We ran optB88-vdW on rev-vdW-DF2 geometries on an ordered monolayer of the alkyne C8H6 (R-C≡CH → RCC* + ½ H2, R = phenyl) on pristine (111) facet of Rh (molecules packed at 4.02 per nm², 2 to a cell) (remark: not checked against measurements) and found that its energy of reaction per attached molecule starting from the unfunctionalised substrate and the gas (negative if downhill) is -2.38 eV.
When a Ti atom (in C6H15O3Ti; bonded to 3 O, and to 2 O of the surface) of the adsorbed product of the step O-Ti(OiPr)3* + H2O → O-Ti(OH)(OiPr)2* + iPrOH (earlier: Ti(OiPr)4 binds at O-H and loses OiPr as iPrOH) on hydroxylated monoclinic HfO2(-111), with 2.3 terminal OH and 2.3 bridging OH per nm² (coverage 0.76 per nm²) is calculated with r²SCAN ΔSCF on r²SCAN+rVV10 geometries (remark: its lab check passed, but had no case like this; its calibration, in a metal, may not carry over; the product may have lower forms; less sure for a transition metal in a compound), the binding energy Eb of the titanium 2p3/2 level with respect to the vacuum level of the surface without adsorbates (calibrated to one measured line) is 462.51 eV.